First-principles data

evGW0@r2SCAN predicts that orthorhombic ScGa2AlN4 [Amm2] (uniaxial [100] strain of +0.75%) has a computed band gap of 3.82 eV.